DFT results

orthorhombic Gd3CuO6 (gadolinium copper oxide) (Cmc2_1, #36), (131) face / r²SCAN (remark: may be polar) / surface energy 1.1 J/m²